{"formula": "bcc tungsten (778̄)/(1̄1̄4) grain boundary (Σ3, asymmetric tilt about [11̄0])", "xc": "PBEsol + Landauer transport", "remark": "the same calculation in r2SCAN missed its lab check", "specific resistance [fΩ m²]": 1.09, "mean electron reflection probability (incident from the (77-8) grain) [%]": 49.9, "mean electron reflection probability (incident from the (-1-14) grain) [%]": 51.2, "Landauer conductance per area [×10¹⁵ S/m²]": 0.4642}
{"formula": "Σ89 (850)[001] symmetric tilt grain boundary in fcc Ir", "xc": "PBEsol + Landauer transport", "remark": "the same calculation in r2SCAN missed its lab check", "specific resistance [fΩ m²]": 0.500, "mean electron reflection probability [%]": 50.7, "Landauer conductance per area [×10¹⁵ S/m²]": 1.014}
{"formula": "the C11b MoSi2(110) / 11.3 C atoms per nm² / C11b MoSi2(110) junction", "case": "listed from the bottom up, close-packed rows parallel", "xc": "LAK + Landauer transport", "remark": "the same calculation in r2SCAN missed its lab check on sharp joins of pure metals; an idealized interface; sensitive to the cell, as the crystal has few channels; a lower structure may exist", "specific resistance [fΩ m²]": 9.77, "mean electron reflection probability [%]": 50.5, "Landauer conductance per area [×10¹⁵ S/m²]": 0.05162}
{"formula": "Σ15 (5-12)[11-2] symmetric tilt grain boundary in bcc Nb", "xc": "r2SCAN + Landauer transport", "remark": "this method missed its lab check", "specific resistance [fΩ m²]": 0.589, "mean electron reflection probability [%]": 52.9, "Landauer conductance per area [×10¹⁵ S/m²]": 0.8988}
{"formula": "all-(111) fcc Rh/rock-salt TiN/fcc Rh junction with 3 atomic planes of N-terminated TiN", "case": "bottom/middle/top, surface cell ratio 9:7:9, ε_max = 1.2%, in-plane rotation of close-packed rows between adjacent crystals 19° (lower interface), 19° (upper interface), leads co-oriented", "xc": "PBEsol + Landauer transport", "remark": "the same calculation in r2SCAN missed its lab check on sharp joins of pure metals; an idealized interface", "specific resistance [fΩ m²]": 2.21, "mean electron reflection probability [%]": 82.8, "Landauer conductance per area [×10¹⁵ S/m²]": 0.3746}
{"formula": "the Σ3 (552)/(112)[1-10] asymmetric tilt grain boundary in fcc Cu", "xc": "r2SCAN + Landauer transport", "remark": "this method missed its lab check", "specific resistance [fΩ m²]": 0.0950, "mean electron reflection probability (incident from the (552) grain) [%]": 10.7, "mean electron reflection probability (incident from the (112) grain) [%]": 8.86, "Landauer conductance per area [×10¹⁵ S/m²]": 1.027}
{"formula": "fcc Rh(111)/Cl/fcc Rh(111) junction with 7.1 Cl atoms per nm²", "case": "layers listed bottom-up, with close-packed rows aligned and the two leads in twin orientation", "xc": "LAK + Landauer transport", "remark": "the same calculation in r2SCAN missed its lab check on sharp joins of pure metals; an idealized interface", "specific resistance [fΩ m²]": 0.587, "mean electron reflection probability [%]": 56.5, "Landauer conductance per area [×10¹⁵ S/m²]": 0.9633}
{"formula": "Cu(111)/Mo(110)/Cu(111) heterostructure (fcc/bcc/fcc, 7 atomic planes of Mo)", "case": "bottom/middle/top, surface cell ratio 10:8:10, ε_max = 1.1%, in-plane rotation of close-packed rows between adjacent crystals 6° (lower interface), 6° (upper interface), leads co-oriented", "xc": "LAK + Landauer transport", "remark": "the same calculation in r2SCAN missed its lab check on sharp joins of pure metals; an idealized interface", "specific resistance [fΩ m²]": 2.18, "mean electron reflection probability [%]": 70.8, "Landauer conductance per area [×10¹⁵ S/m²]": 0.3253}
{"formula": "the (43-73) twin boundary in hcp Ru", "xc": "PBEsol + Landauer transport", "remark": "the same calculation in r2SCAN missed its lab check; a lower structure may exist", "specific resistance [fΩ m²]": 0.650, "mean electron reflection probability [%]": 50.0, "Landauer conductance per area [×10¹⁵ S/m²]": 0.7693}
{"formula": "bcc Mo(110) / CrB-type HfAl(001) junction", "case": "listed bottom to top, 12:5 surface-cell match, strain ≤ 2.6%, close-packed rows parallel", "xc": "PBEsol + Landauer transport", "remark": "the same calculation in r2SCAN missed its lab check on sharp joins of pure metals; an idealized interface", "specific resistance [fΩ m²]": 2.82, "mean electron reflection probability (incident from the lower Mo) [%]": 80.9, "mean electron reflection probability (incident from the upper HfAl) [%]": 45.6, "Landauer conductance per area [×10¹⁵ S/m²]": 0.2243}
{"formula": "rock-salt TiC(001) / hcp Ru(0001) junction", "case": "stack order bottom → top, 10:15 coincidence-lattice match, strained by at most 1.3%, twist angle 4° between consecutive crystals' close-packed rows", "xc": "r2SCAN + Landauer transport", "remark": "this method missed its lab check on sharp joins of pure metals; an idealized interface", "specific resistance [fΩ m²]": 5.68, "mean electron reflection probability (incident from the lower TiC) [%]": 56.4, "mean electron reflection probability (incident from the upper Ru) [%]": 92.3, "Landauer conductance per area [×10¹⁵ S/m²]": 0.1308}
{"formula": "Si-terminated fluorite NiSi2(111) / about 10 Å of melt-quenched TiN / Si-terminated fluorite NiSi2(111) junction", "case": "most stable of 3 small samples, bottom-up order, parallel close-packed rows, the two leads twinned", "xc": "PBEsol + Landauer transport", "remark": "the same calculation in r2SCAN missed its lab check on sharp joins of pure metals; a learned potential made the glass", "specific resistance [fΩ m²]": 7.53, "mean electron reflection probability [%]": 82.4, "Landauer conductance per area [×10¹⁵ S/m²]": 0.1095}
{"formula": "the fcc Al(111) / CsCl-type IrAl(110) junction", "case": "listed from the bottom up, matched at 13:7 surface cells, strained by up to 1.1%, close-packed rows parallel", "xc": "r2SCAN + Landauer transport", "remark": "this method missed its lab check on sharp joins of pure metals; an idealized interface", "specific resistance [fΩ m²]": 3.76, "mean electron reflection probability (incident from the lower Al) [%]": 87.7, "mean electron reflection probability (incident from the upper IrAl) [%]": 42.1, "Landauer conductance per area [×10¹⁵ S/m²]": 0.1726}
{"formula": "the Ru-rich antiphase boundary on (2 1 0) with displacement vector 1/2[1 -1 1] in CsCl-type RuAl", "xc": "LAK + Landauer transport", "remark": "the same calculation in r2SCAN missed its lab check on pure metals' clean boundaries", "specific resistance [fΩ m²]": 2.04, "mean electron reflection probability [%]": 73.1, "Landauer conductance per area [×10¹⁵ S/m²]": 0.3582}
{"formula": "Σ7 (321)[-111] symmetric tilt grain boundary in CsCl-type IrAl", "xc": "LAK + Landauer transport", "remark": "the same calculation in r2SCAN missed its lab check on pure metals' clean boundaries", "specific resistance [fΩ m²]": 7.44, "mean electron reflection probability [%]": 67.8, "Landauer conductance per area [×10¹⁵ S/m²]": 0.09108}
{"formula": "Al-rich antiphase boundary on (1 0 1) with displacement vector 1/2[1 -1 0] in L12 Al3Li", "xc": "LAK + Landauer transport", "remark": "the same calculation in r2SCAN missed its lab check on pure metals' clean boundaries", "specific resistance [fΩ m²]": 0.325, "mean electron reflection probability [%]": 22.7, "Landauer conductance per area [×10¹⁵ S/m²]": 0.6988}
{"formula": "hcp Ru(0001) / 4 atomic planes of fcc Ir(111) / hcp Ru(0001) junction", "case": "stacking listed from the bottom, up to 0.4% strain, close-packed rows aligned", "xc": "LAK + Landauer transport", "remark": "the same calculation in r2SCAN missed its lab check on sharp joins of pure metals; an idealized interface", "specific resistance [fΩ m²]": 0.315, "mean electron reflection probability [%]": 34.4, "Landauer conductance per area [×10¹⁵ S/m²]": 1.091}
{"formula": "the Σ15 (5-12)[11-2] symmetric tilt grain boundary in fcc Au", "xc": "LAK + Landauer transport", "remark": "the same calculation in r2SCAN missed its lab check", "specific resistance [fΩ m²]": 0.202, "mean electron reflection probability [%]": 15.2, "Landauer conductance per area [×10¹⁵ S/m²]": 0.7504}
{"formula": "the asymmetric 48.6° grain boundary (2 -5 0)/(-14 -1 8) (Σ87) in CsCl-type NiAl", "xc": "LAK + Landauer transport", "remark": "the same calculation in r2SCAN missed its lab check on pure metals' clean boundaries", "specific resistance [fΩ m²]": 0.759, "mean electron reflection probability (incident from the (2 -5 0) grain) [%]": 43.1, "mean electron reflection probability (incident from the (-14 -1 8) grain) [%]": 43.9, "Landauer conductance per area [×10¹⁵ S/m²]": 0.5724}
{"formula": "hcp Ru(0001)/CsCl-type RuSi(110) interface", "case": "listed bottom to top, 15:8 surface-cell match, strain ≤ 0.8%, close-packed rows parallel", "xc": "r2SCAN + Landauer transport", "remark": "this method missed its lab check on sharp joins of pure metals; an idealized interface", "specific resistance [fΩ m²]": 4.61, "mean electron reflection probability (incident from the lower Ru) [%]": 90.2, "mean electron reflection probability (incident from the upper RuSi) [%]": 60.7, "Landauer conductance per area [×10¹⁵ S/m²]": 0.1636}
{"formula": "Os₂Al₃-structured Ru₂Al₃(110) on both sides of 8 Cl atoms per square nanometre", "case": "stack order bottom → top, close-packed rows ∥", "xc": "PBEsol + Landauer transport", "remark": "the same calculation in r2SCAN missed its lab check on sharp joins of pure metals; an idealized interface", "specific resistance [fΩ m²]": 3.49, "mean electron reflection probability [%]": 64.5, "Landauer conductance per area [×10¹⁵ S/m²]": 0.1849}
{"formula": "fcc Cu(111) / 11 atomic planes of Ta-terminated WC-type TaN(0001) / fcc Cu(111) junction", "case": "bottom/middle/top, surface cell ratio 4:3:4, ε_max = 0.4%, in-plane rotation of close-packed rows between adjacent crystals 30° (lower interface), 30° (upper interface), leads co-oriented", "xc": "r2SCAN + Landauer transport", "remark": "this method missed its lab check on sharp joins of pure metals; an idealized interface; tunneling, so only an order of magnitude", "specific resistance [fΩ m²]": 2110, "mean electron reflection probability [%]": 100, "Landauer conductance per area [×10¹⁵ S/m²]": 0.0004732}
{"formula": "CsCl-type NiAl(110) / 4 atomic planes of bcc Ta(110) / CsCl-type NiAl(110) junction", "case": "listed from the bottom up, matched at 4:6:4 surface cells, each crystal's close-packed rows turned from the last one's by 16° then 16°", "xc": "LAK + Landauer transport", "remark": "the same calculation in r2SCAN missed its lab check on sharp joins of pure metals; an idealized interface", "specific resistance [fΩ m²]": 2.12, "mean electron reflection probability [%]": 68.5, "Landauer conductance per area [×10¹⁵ S/m²]": 0.3235}
{"formula": "interface between Al- and Al₂-terminated θ-CuAl₂(110) slabs with 3.3 interfacial N atoms per nm²", "case": "stack order bottom → top, close-packed rows ∥", "xc": "r2SCAN + Landauer transport", "remark": "this method missed its lab check on sharp joins of pure metals; an idealized interface", "specific resistance [fΩ m²]": 0.863, "mean electron reflection probability [%]": 43.6, "Landauer conductance per area [×10¹⁵ S/m²]": 0.5050}
{"formula": "the (30-34)[1-210] symmetric tilt grain boundary in hcp Re", "xc": "LAK + Landauer transport", "remark": "the same calculation in r2SCAN missed its lab check; may depend on the cell's size", "specific resistance [fΩ m²]": 1.30, "mean electron reflection probability [%]": 60.3, "Landauer conductance per area [×10¹⁵ S/m²]": 0.4650}
{"formula": "body-centred cubic Mo(110) / melt-quenched W₅Si₃ / body-centred cubic Mo(110) structure with a W₅Si₃ thickness near 10 Å", "case": "lowest-energy of 3 small samples, layers listed bottom to top, close-packed rows parallel", "xc": "LAK + Landauer transport", "remark": "the same calculation in r2SCAN missed its lab check on sharp joins of pure metals; a learned potential made the glass; the film is partly ordered", "specific resistance [fΩ m²]": 3.00, "mean electron reflection probability [%]": 77.0, "Landauer conductance per area [×10¹⁵ S/m²]": 0.2569}
{"formula": "the asymmetric 52.2° grain boundary (3 -4 0)/(2 -11 10) (Σ75) in bcc Ta", "xc": "LAK + Landauer transport", "remark": "the same calculation in r2SCAN missed its lab check; may depend on the cell's size; may not be converged", "specific resistance [fΩ m²]": 0.874, "mean electron reflection probability (incident from the (3 -4 0) grain) [%]": 59.1, "mean electron reflection probability (incident from the (2 -11 10) grain) [%]": 58.6, "Landauer conductance per area [×10¹⁵ S/m²]": 0.6738}
{"formula": "Ir(111)/Mo(110)/Ir(111) heterostructure (fcc/bcc/fcc, 4 atomic planes of Mo)", "case": "bottom/middle/top, surface cell ratio 15:14:15, ε_max = 1.4%, in-plane rotation of close-packed rows between adjacent crystals 11° (lower interface), 11° (upper interface), leads co-oriented", "xc": "r2SCAN + Landauer transport", "remark": "this method missed its lab check on sharp joins of pure metals; an idealized interface", "specific resistance [fΩ m²]": 1.68, "mean electron reflection probability [%]": 76.0, "Landauer conductance per area [×10¹⁵ S/m²]": 0.4526}
{"formula": "bcc-W(110)/fcc-Cu(111) interface at an interfacial N coverage of 7 atoms nm⁻²", "case": "stack order bottom → top, 14:18 coincidence-lattice match, strained by at most 1.3%, twist angle 6° between consecutive crystals' close-packed rows", "xc": "LAK + Landauer transport", "remark": "the same calculation in r2SCAN missed its lab check on sharp joins of pure metals; an idealized interface; a lower structure may exist", "specific resistance [fΩ m²]": 1.83, "mean electron reflection probability (incident from the lower W) [%]": 52.2, "mean electron reflection probability (incident from the upper Cu) [%]": 70.1, "Landauer conductance per area [×10¹⁵ S/m²]": 0.3343}
{"formula": "(224̄5)[11̄00] symmetric tilt GB in hcp Zr", "xc": "LAK + Landauer transport", "remark": "the same calculation in r2SCAN missed its lab check; may depend on the cell's size", "specific resistance [fΩ m²]": 3.74, "mean electron reflection probability [%]": 65.4, "Landauer conductance per area [×10¹⁵ S/m²]": 0.1748}
{"formula": "bcc W(110) / 1 atomic plane of bcc Ta(110) / bcc W(110) junction", "case": "stacking listed from the bottom, up to 2.7% strain, close-packed rows aligned", "xc": "PBEsol + spin-orbit coupling + Landauer transport", "remark": "the same calculation in r2SCAN missed its lab check on sharp joins of pure metals; an idealized interface", "specific resistance [fΩ m²]": 0.893, "mean electron reflection probability [%]": 39.4, "Landauer conductance per area [×10¹⁵ S/m²]": 0.4412}
{"formula": "fcc Ir(111) / 7 atomic planes of N-terminated WC-type TaN(0001) / fcc Ir(111) junction", "case": "bottom-to-top order, 16:13:16 commensurate interface supercell (surface cells per layer), max. strain 1.8%, layer-to-layer twist of close-packed rows 14°, then 14°, top electrode twinned with respect to the bottom one", "xc": "LAK + Landauer transport", "remark": "the same calculation in r2SCAN missed its lab check on sharp joins of pure metals; an idealized interface", "specific resistance [fΩ m²]": 13.3, "mean electron reflection probability [%]": 96.1, "Landauer conductance per area [×10¹⁵ S/m²]": 0.07243}